HSE06 run on Co2AlSi2 (P-3m1), +1.5% biaxial strain in the (10-10) plane, other dimensions held finished: theoretical band-gap energy = 0.00 eV